* ThH2Br2 (P-3m1): r2SCAN's harmonic phonons band gap shift due to zero-point motion in a fixed cell, with phonons from r2SCAN -270 meV, vibrational correction to Eg at 300 K and fixed lattice constants from r2SCAN lattice dynamics -465 meV